Compound & System & Method & Remark & Result \\
\hline
2H-WSe2 (P63/mmc) with Br on 6.25% of the Se sites (2.0×10²¹ cm⁻³) & bulk layered crystal, periodic array of neutral dopants, at the undoped r2SCAN+rVV10 lattice, no spin-orbit coupling & LAK on r2SCAN+rVV10 geometries & the same calculation in HSE06 missed its lab check & Drude effective mass in the c direction of the dopant-free host with the same number of electrons in rigid bands 0.593 m_e; m_opt,⊥c (undoped host, RBA, matched electron concentration) 0.649 m_e \\
cadmium-doped GaAlAs2 (P-4m2) containing 6.8×10²⁰ cm⁻³ of substitutional Cd_Ga (6.25% of that sublattice) & periodically doped ordered alloy, neutral impurities, r2SCAN cell parameters from before doping, excluding SOC & TASK on r2SCAN geometries & the same calculation in HSE06 missed its lab check & c-axis optical effective mass of the pure host with the Fermi level rigidly shifted to give the same hole density 0.475 m_e; optical effective mass in the plane normal to c of the pure host with the Fermi level rigidly shifted to give the same hole density 0.480 m_e \\
Zn2SnO4 (P4122) with Mo at 3.12% of the Zn positions and a dopant density of 7.7×10^20 cm^-3 & ordered array of neutral impurities, 6 nearest-neighbor O, pure host's r2SCAN lattice, spin-orbit coupling neglected & r2SCAN & the same calculation in HSE06 missed its lab check & Drude effective mass in the c direction of the dopant-free host with the same number of electrons in rigid bands 0.403 m_e; m_opt,⊥c (undoped host, RBA, matched electron concentration) 0.397 m_e \\
α-Ga2O3:Zr (R-3c) with Zr_Ga on 6.25% of Ga sites, 2.6×10²¹ cm⁻³ & without spin-orbit coupling, periodic arrangement of neutral dopant atoms, undoped bulk r2SCAN cell dimensions & TASK on r2SCAN geometries & the same calculation in HSE06 missed its lab check; dopant states pin the Fermi level, so the carrier count is an estimate & Drude effective mass in the c direction of the dopant-free host with the same number of electrons in rigid bands 0.532 m_e; m_opt,⊥c (undoped host, RBA, matched electron concentration) 0.497 m_e \\